DFT results

We ran HSE06+SOC on the InP/InP0.4375As0.5625 heterojunction, coherently strained to (001)-oriented InP and found that its conduction band offset E_c(second layer) − E_c(first layer) is -0.261 eV, its valence band offset E_v(first layer) − E_v(second layer) is -0.357 eV, its theoretical energy gap of the first layer is 1.384 eV and its theoretical energy gap of the second layer is 0.767 eV. We ran HSE06+SOC on the In0.625Ga0.375P0.4375Sb0.5625/In0.6875Al0.3125P0.1875Sb0.8125 heterojunction, coherently strained to (001)-oriented Al0.75Ga0.25Sb and found that its conduction band offset E_c(second layer) − E_c(first layer) is 0.392 eV, its valence band offset E_v(first layer) − E_v(second layer) is -0.132 eV, its theoretical energy gap of the first layer is 0.437 eV and its theoretical energy gap of the second layer is 0.698 eV. When the AlP0.0625As0.9375/Ga0.75Al0.25As heterojunction, coherently strained to (001)-oriented GaAs is calculated with HSE06+SOC, the conduction band offset E_c(second layer) − E_c(first layer) is 0.107 eV, the valence band offset E_v(first layer) − E_v(second layer) is -0.471 eV, the theoretical energy gap of the first layer is 1.987 eV and the theoretical energy gap of the second layer is 1.623 eV. When the InAs/Ga0.75In0.25Sb heterojunction, coherently strained to (001)-oriented GaSb is calculated with HSE06+SOC, the conduction band offset E_c(second layer) − E_c(first layer) is 0.789 eV, the valence band offset E_v(first layer) − E_v(second layer) is -0.652 eV, the theoretical energy gap of the first layer is 0.263 eV and the theoretical energy gap of the second layer is 0.400 eV. We ran HSE06+SOC on the Ga0.75Al0.25N/Ga0.125Al0.875N heterojunction, coherently strained to (0001)-oriented AlN and found that its conduction band offset E_c(second layer) − E_c(first layer) is 0.877 eV, its theoretical energy gap of the first layer is 3.856 eV and its theoretical energy gap of the second layer is 5.327 eV. We ran HSE06+SOC on the GaSb0.8125As0.1875/Ga0.875Al0.125Sb heterojunction, coherently strained to (001)-oriented InAs and found that its conduction band offset E_c(second layer) − E_c(first layer) is 0.317 eV, its valence band offset E_v(first layer) − E_v(second layer) is -0.005 eV, its theoretical energy gap of the first layer is 0.422 eV and its theoretical energy gap of the second layer is 0.733 eV. When the Ge/Si0.21875Ge0.71875Sn0.0625 heterojunction, coherently strained to (110)-oriented Ge is calculated with HSE06+SOC, the conduction band offset E_c(second layer) − E_c(first layer) is 0.055 eV, the valence band offset E_v(first layer) − E_v(second layer) is 0.087 eV, the theoretical energy gap of the first layer is 0.716 eV and the theoretical energy gap of the second layer is 0.858 eV. When the CaGe0.25Ti0.75O3/SrTi0.5Sn0.5O3 heterojunction, coherently strained to (001)-oriented SrTiO3 is calculated with a dielectric-dependent hybrid+SOC (remark: this method failed a lab check: barrier for electrons), the conduction band offset E_c(second layer) − E_c(first layer) is 0.922 eV. We ran HSE06+SOC on the GaP0.5As0.5/Hg0.125Zn0.875S0.6875Se0.3125 heterojunction, coherently strained to (110)-oriented AlP0.875Sb0.125 (remark: this method failed a lab check: barrier for electrons) and found that its conduction band offset E_c(second layer) − E_c(first layer) is -0.540 eV. When the Ca0.5Ba0.5ZrO3/BiYO3 heterojunction, coherently strained to (001)-oriented Ca0.5Ba0.5ZrO3 is calculated with a dielectric-dependent hybrid+SOC (remark: this method failed a lab check: barrier for electrons), the conduction band offset E_c(second layer) − E_c(first layer) is -0.455 eV. When the GaP/Al0.25Ga0.75As0.1875P0.8125 heterojunction, coherently strained to (001)-oriented GaP is calculated with HSE06+SOC, the conduction band offset E_c(second layer) − E_c(first layer) is -0.150 eV, the valence band offset E_v(first layer) − E_v(second layer) is -0.017 eV, the theoretical energy gap of the first layer is 2.218 eV and the theoretical energy gap of the second layer is 2.052 eV. When In0.125Ga0.875As0.5625P0.4375/In0.6875Al0.0625Ga0.25P on GaAs(001) is calculated with HSE06+SOC, the conduction band offset E_c(second layer) − E_c(first layer) is -0.050 eV, the valence band offset E_v(first layer) − E_v(second layer) is 0.270 eV, the theoretical energy gap of the first layer is 1.559 eV and the theoretical energy gap of the second layer is 1.779 eV. We ran HSE06+SOC on the In0.1875Al0.3125Ga0.5As/In0.125Ga0.875P0.75Sb0.25 heterojunction, coherently strained to (001)-oriented GaAs and found that its conduction band offset E_c(second layer) − E_c(first layer) is 0.167 eV, its valence band offset E_v(first layer) − E_v(second layer) is -0.222 eV, its theoretical energy gap of the first layer is 1.550 eV and its theoretical energy gap of the second layer is 1.495 eV. We ran HSE06+SOC on InAs/In0.0625Ga0.9375Sb on InAs(001) and found that its conduction band offset E_c(second layer) − E_c(first layer) is 0.842 eV, its valence band offset E_v(first layer) − E_v(second layer) is -0.626 eV, its theoretical energy gap of the first layer is 0.300 eV and its theoretical energy gap of the second layer is 0.516 eV. When β-Al0.25Ga1.75O3/β-Al0.5In0.25Ga1.25O3 on β-Al0.5In0.25Ga1.25O3(001) is calculated with a dielectric-dependent hybrid+SOC, the conduction band offset E_c(second layer) − E_c(first layer) is 0.020 eV, the theoretical energy gap of the first layer is 5.149 eV and the theoretical energy gap of the second layer is 5.105 eV. We ran HSE06+SOC on the Ga0.3125In0.6875P/Ga0.25Al0.75As heterojunction, coherently strained to (001)-oriented Ga0.3125In0.6875P and found that its conduction band offset E_c(second layer) − E_c(first layer) is 0.316 eV, its valence band offset E_v(first layer) − E_v(second layer) is -0.104 eV, its theoretical energy gap of the first layer is 1.632 eV and its theoretical energy gap of the second layer is 1.844 eV. We ran HSE06+SOC on the In0.125Ga0.875As0.0625Sb0.9375/In0.4375Al0.5625As0.25Sb0.75 heterojunction, coherently strained to (001)-oriented InAs0.625Sb0.375 and found that its conduction band offset E_c(second layer) − E_c(first layer) is 0.428 eV, its valence band offset E_v(first layer) − E_v(second layer) is 0.374 eV, its theoretical energy gap of the first layer is 0.159 eV and its theoretical energy gap of the second layer is 0.961 eV. We ran HSE06+SOC on In0.375Ga0.625As/Al0.125Ga0.875As0.3125Sb0.6875 on InP(001) and found that its conduction band offset E_c(second layer) − E_c(first layer) is 0.612 eV, its valence band offset E_v(first layer) − E_v(second layer) is -0.472 eV, its theoretical energy gap of the first layer is 0.602 eV and its theoretical energy gap of the second layer is 0.741 eV. When Al0.375Ga0.625As0.5625Sb0.4375/In0.125Ga0.875As0.5625Sb0.4375 on InP(001) is calculated with HSE06+SOC, the conduction band offset E_c(second layer) − E_c(first layer) is -0.411 eV, the valence band offset E_v(first layer) − E_v(second layer) is -0.182 eV, the theoretical energy gap of the first layer is 1.216 eV and the theoretical energy gap of the second layer is 0.623 eV. We ran HSE06+SOC on the Ga0.75In0.25P/GaP0.625As0.375 heterojunction, coherently strained to (001)-oriented GaAs0.125P0.875 and found that its conduction band offset E_c(second layer) − E_c(first layer) is 0.045 eV, its valence band offset E_v(first layer) − E_v(second layer) is -0.173 eV, its theoretical energy gap of the first layer is 2.076 eV and its theoretical energy gap of the second layer is 1.947 eV. We ran HSE06+SOC on the Al0.875In0.125N/Ga0.6875Al0.3125N heterojunction, coherently strained to (0001)-oriented GaN and found that its conduction band offset E_c(second layer) − E_c(first layer) is -0.314 eV, its theoretical energy gap of the first layer is 4.338 eV and its theoretical energy gap of the second layer is 3.795 eV. We ran HSE06+SOC on In0.4375Ga0.5625P/In0.3125Ga0.6875As0.625P0.375 on GaAs(001) and found that its conduction band offset E_c(second layer) − E_c(first layer) is -0.269 eV, its valence band offset E_v(first layer) − E_v(second layer) is -0.374 eV, its theoretical energy gap of the first layer is 1.955 eV and its theoretical energy gap of the second layer is 1.312 eV. When the La0.5Bi0.5Al0.25Sc0.75O3/PbTiO3 heterojunction, coherently strained to (001)-oriented PbTiO3 is calculated with a dielectric-dependent hybrid+SOC (remark: this method failed a lab check: barrier for electrons), the conduction band offset E_c(second layer) − E_c(first layer) is -1.062 eV. We ran HSE06+SOC on the Zn0.9375Cd0.0625O/Zn0.625Mg0.375O heterojunction, coherently strained to (10−10)-oriented GaN and found that its conduction band offset E_c(second layer) − E_c(first layer) is 0.628 eV, its theoretical energy gap of the first layer is 2.294 eV and its theoretical energy gap of the second layer is 3.327 eV.